Calculated properties

## tetragonal B2PAs in P-4m2, No. 115, strained +4.5% in shear between [100] and [001]
HSE06 results
theoretical minimum direct band gap: 1.912 eV

## monoclinic sodium gold lead selenide (NaAuPbSe2) in P2/c, No. 13
MACE-MPA-0 (machine-learned potential) results
remark: without LO-TO splitting
maximum zone-center phonon frequency (no LO-TO splitting): 217 cm⁻¹

## rhombohedral ordered In2S0.5Se1.5Te in R3m, No. 160
rVV10 results
lowest optical phonon frequency at Γ (imaginary shown as negative): -55.25 cm⁻¹

## tetragonal intermetallic MgLa4Ga in P4/mmm, No. 123
AM05 results
formation energy from the elements: -0.20 eV atom⁻¹